Simulation summary

| Compound | Symmetry | System | Functional | Remark | Result |
|---|---|---|---|---|---|
| bare α-quartz SiO2(0001), closed by siloxane bridges | - | recoil ejection of Si from the surface, Si atom 0.63 Å below the topmost atom, with 4 Si-O bonds to the surface, 26.31 eV recoil along the outward surface normal, 1.44 nm² cell, 0 K, single trajectory | r²SCAN molecular dynamics | - | force pulling the Si back (at 4.09 fs) 7.17 eV/Å; force pulling the Si back (at 8.5 fs) 2.77 eV/Å; force pulling the Si back (at 12.36 fs) 7.53 eV/Å; force pulling the Si back (at 17.46 fs) 6.78 eV/Å; force pulling the Si back (at 23.36 fs) 7.16 eV/Å; force pulling the Si back (at 29.18 fs) 6.42 eV/Å |
| gas-phase reaction Ir(Me-amd)(CO)2 → Ir(CO)2 + Me-amd | - | Me-amd: N,N'-dimethylacetamidinato | a collision-limit estimate on ωB97M(2)//PBE0-D3(BJ) | not checked against measurements; spin-orbit coupling is treated only roughly | log10 of an upper bound on the high-pressure rate constant in s⁻¹ (200 °C) -29.4; log10 of an upper bound on the high-pressure rate constant in s⁻¹ (300 °C) -20.9; log10 of an upper bound on the high-pressure rate constant in s⁻¹ (400 °C) -14.9 |
| clean (100) surface of silicon with buckled dimers in a p(2×2) arrangement | - | one impact of a neutral 50 eV Ar atom, incident at 55° from the normal, on a line that passes 0.80 Å from Si at the top and 1.31 Å from Si 1.4 Å below the top, slab at 0 K | r²SCAN+rVV10 on r²SCAN geometries | not checked against measurements; one trajectory, not a mean | lasting energy change (of the relaxed slab and whatever left it, at rest, over the untouched slab and the free projectile) 5.53 eV |
| slab model of the orthorhombic Pca21 HfO$_2$ (101) surface (free-standing, 8 cation layers) | - | polarization along c, 2 F⁻ adsorbed on the positive surface and 2 O replaced by F on the negative surface per 36 Å² cell | one-shot HSE06 on r²SCAN+rVV10 orbitals and geometries | not checked against measurements; it may have no barrier to the lower form; only metastable; the k-mesh can miss a band edge | electron affinity (from the bulk band edge, polarization's positive face) 1.99 eV; electron affinity (from the bulk band edge, polarization's negative face) 1.52 eV |
| TiN | Fm$\bar{3}$m | under uniaxial strain perpendicular to (110), in-plane lattice parameters fixed | r2SCAN meta-GGA | run without spin, though a magnetic state lies lower at the highest stress; past the first instability in r2SCAN | strain energy (at 9% tensile strain) 110.4 meV/atom; strain energy (at 12% tensile strain) 183.5 meV/atom; strain energy (at 15% tensile strain) 268.2 meV/atom; strain energy (at 18% tensile strain) 361.3 meV/atom; strain energy (at 21% tensile strain) 460.2 meV/atom; strain energy (at 24% tensile strain) 562.3 meV/atom |
| clean molybdenum (110) surface | - | reaction OMe* + H* → MeOH (ligand's removal by adsorbed hydrogen; following MeOH → OMe* + H*), surface cell area 1.12 nm² | r²SCAN+rVV10 | not checked against measurements | reaction energy (to the separated products) 2.67 eV; reaction energy (to the adsorbed products, before desorption) 1.71 eV; desorption energy of the gaseous product 0.96 eV |
| OsAl | Pm$\bar{3}$m | diffusion of interstitial Cl, at 1 bar Cl$_2$, assuming a dilute solution and no compound formation | RPBE + harmonic transition-state theory on rescaled r²SCAN geometries and vibrations | not checked against measurements; the small cell strains the saddle, raising its energy; the barrier differs much at the rougher settings that chose the path | log10 of the permeability in atoms/(m s) (100 °C) -76.8; log10 of the permeability in atoms/(m s) (400 °C) -34.7; log10 of the permeability in atoms/(m s) (800 °C) -15.1 |
| wurtzite Al$_{0.67}$Sc$_{0.33}$N alloyed with Y at 8.33% of the cation sites | - | -1% biaxially strained (0001) film, disorder represented by a single Al$_{28}$Sc$_{16}$Y$_4$N$_{48}$ SQS, concerted polarization flip through the flat-layered hexagonal structure | r²SCAN+rVV10 | not checked against measurements | switching barrier 288.7 meV per formula unit; energy of the reversed state relative to the start, with the dopants left in place 5.3 meV per formula unit |
| reaction O2* → 2 O* on Ru(0001) precovered with 1.3 chd per nm² | - | 1.59 nm² cell, chd: 1,3-cyclohexadiene | harmonic transition-state theory on r²SCAN+rVV10//rev-vdW-DF2 | the same calculation in rev-vdW-DF2 missed its lab check on clean surfaces' barriers; the search may have missed a lower arrangement of the layer; any barrier to entering the layer is left out; the saddle is mainly another motion than the bond's breaking | log10 of the reaction probability per collision from the gas (300 °C, if the layer doesn't block it) 0.0 |
| gas-phase reaction Ti(OEt)4 + HF → TiF(OEt)3 + EtOH | - | - | transition-state theory on ωB97M(2)//PBE0-D3(BJ) | not checked against measurements; the reactants first form a complex; the barrier from the reactants' complex may be much higher | log10 of the rate per molecule in s⁻¹ under 100 Pa of the co-reactant (200 °C) 4.9; log10 of the rate per molecule in s⁻¹ under 100 Pa of the co-reactant (300 °C) 4.4; log10 of the rate per molecule in s⁻¹ under 100 Pa of the co-reactant (400 °C) 4.1 |
| a-In-Zn-O (cation ratio In:Zn = 5:1) | - | In atom (bonded to 5 O at 2.07 to 2.38 Å), defect-free quenched configuration #1 | r2SCAN meta-GGA | such values missed their lab check, which had only other elements; a learned potential made the glass | quadrupole coupling C_Q of ¹¹⁵In -231 MHz; field-gradient asymmetry η 0.61 |
| SiO(a) → O(a) + Si(a) dissociation step on the Al/Ir-terminated IrAl(110) facet | - | - | rev-vdW-DF2 | not checked against measurements; a pose that displaces a surface atom is lower | reaction energy (each species adsorbed separately) 0.20 eV |
| bare Cu(111) | - | MoO2Cl2 adsorbed on a full inhibitor layer of pyridine (bound by pyridine → C5H4N* + ½ H2; 4.7 per nm²), 1.48 nm² cell | r²SCAN+rVV10 | not checked against measurements; the adsorbed precursor is ionized, so this holds only at about one per cell | molecular adsorption energy (negative if bound) -1.24 eV |
| Ti$_5$Si$_3$(0001) slab with one Al atom substituted at the Ti site 1.1 Å below its Si/Ti-terminated surface | - | - | RPBE on rescaled rev-vdW-DF2 geometries | the same calculation in rev-vdW-DF2 missed its lab check on pure metals | substitution energy (Al taken from solid Al, Ti returned to solid Ti) 1.07 eV |
| gas-phase abstraction reaction of H atoms with ReF$_6$ to give ReF$_5$ and HF | - | - | PBE0-D3(BJ)//ωB97X-D3(BJ) | the same calculation in ωB97M-V missed its lab check on transition metals' reaction enthalpies; strong spin-orbit coupling is left out | reaction enthalpy at 298 K -181.6 kJ/mol |
| gaseous PH2I | - | name: iodophosphine | ωB97M-V//ωB97X-D3(BJ) | - | I 5p share of the orbital emptied by vertical ionization 74 %; P 3p share of the orbital emptied by vertical ionization 17 %; P 3s share of the orbital emptied by vertical ionization 5 %; root-mean-square radius of the orbital emptied by vertical ionization 1.9 Å |